## amorphous InGaZnO₄ with a low mass density of 5.53 g cm⁻³, In atom (neighbours O at 2.04, 2.06, 2.18, 2.29 and 2.56 Å; nearest metal Zn at 3.03 Å; 2.84 Å from the defect) at an O vacancy holding one H (charge 0; as H on metal; the missing O was bonded to 3 In and 1 Ga; nearest metals Ga at 1.9 Å, In at 2.3 Å, In at 2.5 Å, In at 2.8 Å and In at 2.9 Å)
LAK on r²SCAN geometries results
remark: a learned potential made the glass; this form is never the stable one in HSE06
net s spin on the atom (in its PAW sphere): 0.000 electrons
net p spin on the atom (in its PAW sphere): 0.002 electrons
net d spin on the atom (in its PAW sphere): 0.005 electrons